First-principles data

Au5Pb in R32 by LDA (VWN) -> electronic DOS in a window of about ±0.2 eV centered on the Fermi energy 0.285 states/eV per atom